Compound, Symmetry, System, Functional, Remark, Result
Fe6CoPt, I4/mmm, -, PBEsol, -, lattice constant a 5.757 Å; unit-cell edge length c 5.727 Å
Ti4N, Pm-3m, -, HSE06, -, polycrystalline Poisson's ratio ν (Hill average) 0.272
ordered Rb0.5K0.5N2, "C2/m, no. 12", -, LDA, doubtful: it includes the strain energy of another functional's geometry, ΔH_f -0.39 eV per atom
TiTa3Nb2Ge3, "R3, no. 146", -, PBEsol, -, ΔH_f -0.02 eV per atom
La5Ag3, "P4/mmm, no. 123", "(110) facet, 13.3 Å film", r2SCAN, -, surface energy γ 0.76 J m⁻²
Pt5Al, Cmmm, "Ni substituting for Pt (site 1 of 3), 1 in 30", PBEsol, -, energy of substitution -0.08 eV
ordered Hf0.5Ti0.5Se2, "Imma, no. 74", "neutral antisite Ti on the Hf sublattice, 24-atom cell", r2SCAN, -, computed energy gap between occupied and unoccupied states 0.000 eV
ordered W0.5Mo0.5Se0.5Te1.5, "Pmn21, no. 31", "free-standing 2D crystal, 2 layers", r2SCAN+rVV10, -, electron effective mass m* 0.49 m_e
Rb2CaSn2Se4, "C2/m, no. 12", "(010) facet, 8.3 Å film", HSE06, -, valence band maximum below the vacuum level 4.51 eV
Fe7Co, "Fmmm, no. 69", -, PBEsol, doubtful, DOS near E_F (about ±0.4 eV) 1.435 states/eV per atom; spin polarization around the Fermi energy 4.10 %; largest local magnetic moment (spin contribution) 1.232 Bohr magnetons
A15 Nb3Al, -, "Mg incorporated on the Nb sublattice, 1 in 24", r2SCAN+rVV10, -, energy of substitution 0.46 eV
KRhF6, -, "(11-20) film, about 8 Å thick", HSE06, doubtful, computed band gap E_g 1.98 eV
Zr3TiRh4, P4/mmm, "Na substituting for Zr (12-fold site), 1 in 12", PBEsol, -, energy of substitution 1.55 eV
BaIrRhCu, R3m, "(11-20) surface, 4.3 Å film", PBEsol, -, mean nearest-neighbour (NN) spacing 2.573 Å; separation of the film's two opposite outermost atomic planes 2.441 Å; minimum interatomic distance 2.391 Å
Ti2SbS, R3m, "As substituting for Sb, 1 in 16", r2SCAN, -, lattice constant a 3.561 Å; unit-cell edge length c 19.29 Å; avg. dopant–NN distance (6 neighbors) 2.722 Å; volumetric strain based on volume per atom -0.587 %
Nb3B4, "Immm, no. 71", "(100) facet, 7.8 Å film", LDA, doubtful: it includes the strain energy of another functional's geometry, surface energy γ 3.70 J m⁻²